formula; case; method; remark; transition-state energy (relative to the separated reactants) [eV]; activation barrier (from the adsorbed state) [eV]; reaction energy (from the separated reactants to the adsorbed products) [eV]; reaction energy (from the separated reactants to the separated products) [eV]
non-crystalline SiO2 with 4.1 surface OH groups per square nanometer; "reaction O-[C3H9Si]* + Zr(NMe2)4 → O-Zr(NMe2)3* + [C3H9Si]NMe2 (Zr(NMe2)4 = tetrakis(dimethylamido)zirconium) at a full inhibitor layer of (dimethylamino)trimethylsilane (bound by SiMe3(NMe2) + H* → SiC3H9* + C2H7N; 2.8 per nm²), cell footprint 1.45 nm²"; ωB97M-V//r2SCAN+rVV10; "not checked against measurements; one patch of a glass that a learned potential made; the slab has a lower form"; 1.29; 2.17; -0.17; -0.66